Computed values

monoclinic HfWO4 (100) surface [P2_1], 9.8 Å thin film by PBEsol => calculated smallest direct gap 0.440 eV
triclinic TeSe5 [P1], neutral selenium vacancy defect (site 2 of 5), 30-atom supercell, Te-rich conditions by r2SCAN (remark: doubtful: it includes the strain energy of another functional's geometry) => formation energy 0.74 eV
rock-salt NbC [Fm-3m], (001) surface, 8.9 Å film by r2SCAN => density of states within about 0.2 eV of the Fermi level 0.357 states/eV per atom
CuAu-ordered GaAlAs2 [P-4m2] by r2SCAN+D3(BJ)-ATM => shear modulus (Hill average) 46.52 GPa, Young's modulus (Hill average) 116.0 GPa, Poisson's ratio (Hill average) 0.247, longitudinal speed of sound in a polycrystal 5.526 km/s, transverse speed of sound in a polycrystal 3.204 km/s, elastic Debye temperature 374.5 K
MgZn2O3 [I-4m2], neutral Zn vacancy, 30-atom cell, from the pure elements by PBEsol => formation energy 5.85 eV
orthorhombic SnPb3SSe2Te [Pmmm], neutral lead on the sulfur site, 32-atom supercell, referenced to the pure elements by PBEsol => formation energy 2.59 eV
Heusler TiRu2Al [Fm-3m], neutral Al-on-Ru antisite, 32-atom cell by r2SCAN => mean outward shift of the defect site's first shell of neighbours 0.082 Å, largest shift of a host atom 0.091 Å
monoclinic SnGe2SeTe2 [Cm], gallium on the germanium site (site 1 of 2), 1/8 substitution by LDA (remark: doubtful: it includes the strain energy of another functional's geometry) => substitution energy -0.35 eV
hexagonal NbCo3 [P6_3/mmc] by WC => calculated band gap 0.00 eV
monoclinic Sc2TaNbO8 [P2] by PBE (remark: doubtful: it includes the strain energy of another functional's geometry) => formation energy -3.16 eV/atom
tetragonal Cs2SiCl2F4 [I4/mmm] by SevenNet-l3i5 (machine-learned potential) (remark: doubtful: it relaxed to a cell whose proportions differ from the given one's by over 8%) => shear modulus (Hill average) 5.49 GPa, Young's modulus (Hill average) 14.18 GPa, highest zone-centre vibration of the computed cell 711.1 cm⁻¹, energy of mixing from Cs2SiF6 and Cs2SiCl6 in the Fm-3m structure 2.542 meV/atom, Poisson's ratio (Hill average) 0.292, longitudinal speed of sound in a polycrystal 2.393 km/s
In2Ga3Sb5 [Imm2], (100) surface, 8.9 Å film by MACE-MPA-0 (machine-learned potential) => surface energy 0.40 J/m2
trigonal In2Ga2Se3Te [P3m1], neutral indium on the tellurium site, 32 atoms/cell by PBE+D3 (remark: doubtful) => net spin moment of the cell 0.969 μB
rhombohedral GaInO3 (11-20) surface [R3c], 10.5 Å thin film by r2SCAN => calculated smallest direct gap 1.944 eV; vs lab value: bulk GaInO3 (β-Ga2O3 type, C2/m): band gap = 3.3 eV (approximate)
orthorhombic In3GaAlP5 [Imm2] by PBEsol => longitudinal speed of sound in a polycrystal 5.389 km/s, transverse speed of sound in a polycrystal 2.971 km/s, elastic Debye temperature 345.5 K
monoclinic Sc3GaAl2N6 [C2/m] by PET-OMat-S (machine-learned potential) => volume 10.2 Å³/atom
monoclinic Ga3Al2AsSb4 (010) surface [Cm], 6.4 Å thin film by PBEsol => work function 4.87 eV
cubic Na3Ag5Se4 [P-43m] by r2SCAN => energy of mixing from Na2Se and Ag2Se in the Fm-3m structure -5.406 meV/atom
In3GaTeSe3 [P3m1], neutral In vacancy (site 1 of 3), 32-atom cell by optB88-vdW => calculated gap between filled and empty levels 0.000 eV
monoclinic Ge2SiN4 [Pm] by PBEsol => mean distance from Si to its 4 nearest neighbours 1.760 Å
1T-HfS2 [P-3m1], sheet, 3 layers by optB86b-vdW => ionization energy 6.45 eV
monoclinic YIn3O6 [Pm] by r2SCAN => mean distance from Y to its 6 nearest neighbours 2.325 Å, mean distance from In to its 6 nearest neighbours 2.238 Å
cubic MnGe (001) surface [P2_13], 4.8 Å thin film by LDA (remark: doubtful: it includes the strain energy of another functional's geometry) => surface energy 1.74 J/m2
monoclinic SbPO4 (010) surface [P2_1/m], 7.3 Å thin film by r2SCAN => calculated band gap 4.41 eV